Computed values

Compound & Space group & System & experiment & Functional & Remark & Result \\
\hline
Au1 Rb1 S2 & Cmcm, no. 63 & - & - & DFT (LDA) & doubtful & hole mass (harmonic mean over directions) 1.165 m_e \\
Br1 H2 La1 & R-3m, no. 166 & [11-20]–[0001] shear strain: +1.5% & - & r²SCAN+D3(BJ) & - & hole mass (harmonic mean over directions) 0.565 m_e; energy relative to the unstrained cell 0.121 meV/atom; shear stress 0.139 GPa \\
alpha-rhombohedral boron & - & +1.6% strain along [11-20], no Poisson relaxation & unstrained B (β-rhombohedral, R-3m): hole mass 1.8 m_e & TASK & - & hole mass (harmonic mean over directions) 0.249 m_e \\
C2H6Zn & P2_1/c, no. 14 & - & - & HSE06+D3 & doubtful & hole mass (harmonic mean over directions) 2.779 m_e \\
Mg2Pb4I11Br & Pm & - & - & r²SCAN+rVV10 & - & hole mass (harmonic mean over directions) 1.193 m_e; shear modulus (Hill average) 7.40 GPa; Young's modulus (Hill average) 19.10 GPa; Poisson's ratio (Hill average) 0.291 \\
Ca1 Fe1 N2 Sr1 & C2/m, no. 12 & -0.75% [100] uniaxial strain & - & DFT-PBEsol & - & hole mass (harmonic mean over directions) 0.909 m_e; largest spin moment on one atom 2.076 μB; energy relative to the unstrained cell 0.160 meV/atom; uniaxial stress, positive in tension -0.291 GPa \\
CsZnF3 & Pm-3m & - & - & DFT-PBEsol & doubtful & hole mass (harmonic mean over directions) 1.341 m_e \\
C23H11F5Se2S2 & P-1, no. 2 & - & - & HSE06+D3(BJ) & doubtful & hole mass (harmonic mean over directions) 4.531 m_e \\
C14H12N2O4 & P-1 & -0.8% biaxial strain in the (001) plane & - & r²SCAN+rVV10 & - & hole mass (harmonic mean over directions) 3.500 m_e; energy relative to the unstrained cell 0.037 meV/atom; mean in-plane stress, positive in tension -0.098 GPa \\
Ca2 Cu2 La1 Lu1 Se6 & Pm, no. 6 & - & - & DFT-PBEsol & doubtful & hole mass (harmonic mean over directions) 0.880 m_e \\
Al1 As1 Hf2 Ni2 & I-42d, no. 122 & +2% [001] uniaxial strain & - & DFT-PBEsol & - & hole mass (harmonic mean over directions) 0.545 m_e; energy relative to the unstrained cell 3.981 meV/atom; uniaxial stress, positive in tension 3.826 GPa \\
C8H4P2 & P2_1/c, no. 14 & - & - & r²SCAN+D3(BJ) & doubtful: it relaxed to a cell whose proportions differ from the given one's by over 8% & hole mass (harmonic mean over directions) 1.576 m_e \\
SiCl3 & R-3 & - & - & r²SCAN+D3(BJ) & doubtful & hole mass (harmonic mean over directions) 2.347 m_e \\
Nb2O5 & P-1 & at 12 GPa & - & r²SCAN+rVV10 & - & hole mass (harmonic mean over directions) 1.075 m_e \\
C14H8S6 & P21/c & - & - & vdW-DF-cx & - & hole mass (harmonic mean over directions) 2.203 m_e \\
C2 Ca1 Cd1 O6 & R-3, no. 148 & - & - & rVV10 & - & hole mass (harmonic mean over directions) 2.034 m_e \\